Computed values

* orthorhombic Ba2AgAu [Pmc21], Mössbauer signal from 197Au nuclei: DFT-r2SCAN Mössbauer quadrupole splitting of gold 1.52 mm/s, EFG Vzz (Au) 13.5 ×10²¹ V/m², asymmetry parameter of the electric field gradient at Au 0.60
* tetragonal perovskite BaTiO3, on the r2SCAN structure: G₀W₀@r²SCAN calculated band gap 3.3 eV; vs expt.: band gap 3.25 eV
* hexagonal Sc3IrAl3Si2 [P-62m], Mössbauer signal from 193Ir nuclei: DFT-r2SCAN Mössbauer quadrupole splitting of iridium -0.06 mm/s
* tetragonal VAuGa [P4/nmm]: DFT-r2SCAN Au quadrupolar coupling magnitude 148 MHz, max. NQR freq. (Au) 74.1 MHz
* orthorhombic LaIrSn3 [Pmn21], Mössbauer signal from 193Ir nuclei: DFT-r2SCAN Mössbauer quadrupole splitting of iridium -1.32 mm/s, EFG Vzz (Ir) -7.80 ×10²¹ V/m², asymmetry parameter of the electric field gradient at Ir 0.78
* Fd-3m TiW(100) [bcc (100)] on P3221 SiO2(01-11): r²SCAN+rVV10 interfacial dipole -0.19 eV
* tetragonal CrMn2Rh [P4/mmm]: r²SCAN with spin–orbit coupling magnetic anisotropy constant K 0.12 MJ/m³, MAE 0.014 meV per magnetic atom, μ₀H_a 0.31 T, κ (magnetic hardness) 0.40, BH_max limit 162 kJ/m³
* Ti2V2Ir [I4/mmm]: DFT-r2SCAN EFG Vzz (Ir) -19.3 ×10²¹ V/m², asymmetry parameter of the electric field gradient at Ir 0.08, Ir quadrupolar coupling magnitude 382 MHz, max. NQR freq. (Ir) 191 MHz
* P63/mmc Ti2AlN (0001)/P-43m Cu3NbS4 (110) junction: r²SCAN+rVV10 interfacial dipole -0.66 eV
* A-site-ordered perovskite CaCu3Mn4O12, at 600 K: r²SCAN+U upper cut-off frequency enclosing 50% of the integrated spectral thermal conductivity κ(ω) 84 cm^-1, upper cut-off frequency enclosing 90% of the integrated spectral thermal conductivity κ(ω) 261 cm^-1
* rhombohedral CaLa2Co [R3m]: DFT-r2SCAN net spin moment 0.0 μB per atom
* tetragonal Fe4CoSiB2 [I4/mcm]: DFT-r2SCAN ε′(633 nm) 1.9
* tetragonal Hf2ZrIr [P4/mmm]: DFT-r2SCAN EFG Vzz (Ir) -12.4 ×10²¹ V/m², asymmetry parameter of the electric field gradient at Ir 0.00, Ir quadrupolar coupling magnitude 245 MHz, max. NQR freq. (Ir) 123 MHz
* rhombohedral RbSn2(PO4)3 [R-3], Sb_Sn, site 6c at 0 0 0.34: DD-RSH-CAM E(+/-) - E_VBM 5.83 eV, E_CBM - E(+/-) 2.49 eV
* orthorhombic Y2Fe2Rh2IrB4 [Fmmm]: DFT-r2SCAN EFG Vzz (Ir) 16.4 ×10²¹ V/m², asymmetry parameter of the electric field gradient at Ir 0.24, Ir quadrupolar coupling magnitude 323 MHz, max. NQR freq. (Ir) 163 MHz
* tetragonal Mo2Pt [I41/amd]: DFT-r2SCAN EFG Vzz (Pt) -4.04 ×10²¹ V/m², asymmetry parameter of the electric field gradient at Pt 0.42
* tetragonal MnRh4In3 [P4/mmm]: r²SCAN with spin–orbit coupling orbital magnetic moment of manganese with spins along c 0.020 μB, orbital magnetic moment of rhodium with spins along c 0.004 μB, orbital magnetic moment of manganese with spins along the a axis 0.019 μB
* orthorhombic NiIrSi2 [Pmc21], Mössbauer signal from 193Ir nuclei: DFT-r2SCAN Mössbauer quadrupole splitting of iridium 2.86 mm/s, EFG Vzz (Ir) 18.4 ×10²¹ V/m², asymmetry parameter of the electric field gradient at Ir 0.25
* VPdAu [I4mm]: DFT-r2SCAN Néel temperature 431 K, lowest magnon propagation speed 39 km s⁻¹
* LaAuBi2 [I4/mmm], 197Au Mössbauer spectrum: r²SCAN+rVV10 Mössbauer quadrupole splitting of gold -0.39 mm/s, EFG Vzz (Au) -3.70 ×10²¹ V/m², asymmetry parameter of the electric field gradient at Au 0.00
* orthorhombic La2SnO2S3 [Pnma], hole carriers: r²SCAN with spin–orbit coupling highest power factor normalised by the relaxation time at room temperature with a Seebeck coefficient of magnitude no less than 100 microvolts per K 5.4 ×10¹⁰ W/(m K² s)
* B-Ta2O5, Fe_i: DFT-HSE06 (remark: further charges may be stable) E(4+/3+) - E_VBM 0.26 eV, E(3+/2+) - E_VBM 2.53 eV, E_CBM - E(3+/2+) 2.17 eV, E(2+/+) - E_VBM 4.04 eV, E_CBM - E(2+/+) 0.66 eV
* orthorhombic Sc2PdPtGa4 [Amm2]: DFT-r2SCAN EFG Vzz (Pt) 12.5 ×10²¹ V/m², asymmetry parameter of the electric field gradient at Pt 0.08
* Bi2Te3-type In2Te3, hole carriers: r²SCAN with spin–orbit coupling (remark: The undoped crystal's own electrons and holes change the coefficient by 10 μV/K or more up to 10²¹ per cm³ at 300 K, up to 10²¹ at 600 K and up to 10²¹ at 900 K, and the second set's often at heavier doping and lower temperature too. Those values hang on the overlap, and on giving electrons and holes the same relaxation time. r2SCAN can close a real gap. HSE06 gives these bands no gap) thermopower S with 1e+21 carriers/cm³ at 600 K 5 μV/K